Computed values

We ran DFT-r2SCAN on a pair made of aluminum on the silicon site and sulfur on the oxygen site in quartz (silicon dioxide) in P3221, No. 154 (net charge -1 e) (remark: such values missed their lab check) and found that its initial-state ΔBE(O 1s) vs. defect-free crystal (single atom at r = 3.3 Å from defect center) is -0.88 eV, its initial-state ΔBE(Si 2p) vs. defect-free crystal (single atom at r = 3.4 Å from defect center) is -1.26 eV, its initial-state ΔBE(O 1s) vs. defect-free crystal (single atom at r = 3.5 Å from defect center) is -0.85 eV, its initial-state ΔBE(Si 2p) vs. defect-free crystal (single atom at r = 3.7 Å from defect center) is -1.21 eV, its initial-state ΔBE(O 1s) vs. defect-free crystal (single atom at r = 3.7 Å from defect center) is -0.70 eV and its initial-state O 1s BE shift vs. pristine bulk (one atom at 3.8 Å from the defect center, lower-valued of 2 distinct environments there) is -0.95 eV.

We ran LAK on r2SCAN geometries on a Zn atom (bonded to 4 O; 3.02 Å from the defect) at interstitial H (charge -1; as H on metal; nearest metals Ga at 1.6 Å, Zn at 2.0 Å, Ga at 2.7 Å, Ga at 2.8 Å and Zn at 3.0 Å) in amorphous InGaZnO4 (cooled at 3 K/ps) (remark: such values missed their lab check; a learned potential made the glass; usually not the lowest form at this charge) and found that its nuclear quadrupole coupling constant C_Q of ⁶⁷Zn is -25.2 MHz.